First-principles data

Calculations on RbCoMoCl6 [C2] with r2SCAN+U+rVV10 yield a magnetization M of 0.0 Bohr magnetons per atom. Calculations on RbNi2Se3 [R-3m, rhombohedral] with DFT-r2SCAN yield a hull distance of 2 meV/atom, an E_coh of 3.59 eV atom⁻¹ and a calculated density of 5.03 g/cc. With DFT-r2SCAN, we obtain for cubic perovskite BaRuO3 an O quadrupolar coupling magnitude of 7.15 MHz and a max. NQR freq. (O) of 2.15 MHz. Calculations on CsCoAsCl6 [C2, monoclinic] with r2SCAN+U+rVV10 yield a volume of 31 A^3/atom. Calculations on Sc3Zn3O [Fd-3m, cubic] with DFT-r2SCAN yield an orbital-resolved DOS at E_F for Sc 3d (eV⁻¹ per Sc atom) of 0.99, an orbital-resolved DOS at E_F for Zn 3d (eV⁻¹ per Zn atom) of 0.013 and an orbital-resolved DOS at E_F for O 2p (eV⁻¹ per O atom) of 0.014. With DFT-r2SCAN, we obtain for MnFeCoAl [F-43m, cubic] a shear modulus of elasticity of 111 GPa, an E of 258 GPa, a Poisson coefficient of 0.16, a calculated density of 6.84 g/cc, a bulk modulus under hydrostatic loading of 128 GPa and an A^U of 0.56. Calculations on W2Ir9Pd [P4/mmm, tetragonal] with DFT-r2SCAN yield a worst-axis ρ_0λ of 21.1 ×10⁻¹⁶ Ω m². Calculations on Pt2IrO6 [C2/m, monoclinic] with r2SCAN+rVV10 yield a largest spin magnetic moment in an atom-centered sphere of 0.38 μB. With DFT-r2SCAN, we obtain for TaCo5Ga4 [P4/mmm, tetragonal] an orbital-resolved DOS at E_F for Ta 5d (eV⁻¹ per Ta atom) of 0.51, an orbital-resolved DOS at E_F for Co 3d (eV⁻¹ per Co atom) of 0.40, an orbital-resolved DOS at E_F for Ga 4s (eV⁻¹ per Ga atom) of 0.012 and an orbital-resolved DOS at E_F for Ga 4p (eV⁻¹ per Ga atom) of 0.11. With r2SCAN+U, we obtain for FeW3(PO4)6 [P1, triclinic] a shear modulus of elasticity of 39.3 GPa, an E of 96.8 GPa, a Poisson coefficient of 0.23, a calculated density of 4.18 g/cc, a bulk modulus under hydrostatic loading of 58.5 GPa and an A^U of 1.6. With r2SCAN+rVV10, we obtain for C5H4O2N2 [P2_1, monoclinic] a K/G of 1.93, a longitudinal wave speed c_L of 4.10 km s⁻¹, a S-wave velocity V_S of 2.27 km s⁻¹, an average sound speed v_avg of 2.53 km s⁻¹, a T_Debye of 358 K and a theoretical minimum κ_L of 1.1 W/(m K). Calculations on YNi4Ge2 [P4_2/mnm, tetragonal] with DFT-r2SCAN yield a density of states at the Fermi level of 0.82 per eV per atom.